First-principles data

ordered Sc0.75In0.25N (space group #47), ε_biax = -2.4% in the (010) plane / r2SCAN (remark: without LO-TO splitting) / maximum zone-center phonon frequency (no LO-TO splitting): 659 cm-1
NaSrP (space group #216) / PET-OMAD-S (machine-learned potential) / mean atomic volume: 28 A^3/atom
TiTaSi2 (space group #26) / r2SCAN / λep: 0.443 / electron mean free path at 300 K: 4.993 nm
ZrAgGa (space group #187) / HSE06 / electronic density of states near the Fermi level (within about 0.2 eV): 0.455 states/eV per atom / average electron speed at the Fermi level: 5.053 10⁵ m/s
MgFeNi2C (space group #123), -1% uniaxial strain parallel to [100] / PBEsol (remark: without LO-TO splitting) / maximum zone-center phonon frequency (no LO-TO splitting): 636 cm-1
CaAg3Ga2 (space group Cmmm), +2% biaxial strain in the (001) plane, other dimensions held / r2SCAN-L (remark: doubtful) / strain energy Es: 6.691 meV per atom
Ag3PdNi (space group #10) / EAM (force field) / lowest optical phonon frequency at Γ (imaginary shown as negative): 47.86 cm-1
La2RhGe (space group #38) / rMS-RPBEl / formation energy: -0.8 eV/atom
IrCu5 (space group #155) / PBEsol (remark: without LO-TO splitting) / maximum zone-center phonon frequency (no LO-TO splitting): 255 cm-1
PdInSn (space group F-43m) / PBEsol / formation energy: -0.4 eV/atom
BeZn3STe3 (space group R3m) / MACE-MPA-0 (machine-learned potential) / lowest optical phonon frequency at Γ (imaginary shown as negative): 34.44 cm-1
InGaB2N4 (space group #38), +1.2% uniaxial strain parallel to [010] / r2SCAN+D3(BJ)-ATM / mean atomic volume: 9 A^3/atom
Zn2GeSiN4 (space group I-4), -3% biaxial strain in the (001) plane / mBJ / theoretical smallest valence-to-conduction band gap at the same k-point: 3.764 eV
L1₂-ordered Pt3Ag, -1% uniaxial strain parallel to [110] / PBEsol / lowest optical phonon frequency at Γ (imaginary shown as negative): 123.4 cm-1
LaAgN (space group #129) / PET-MAD-S 1.6 (machine-learned potential) / mean atomic volume: 18 A^3/atom
Ta4GeSi7 (space group P4mm) / HSE06 / formation energy: -0.4 eV/atom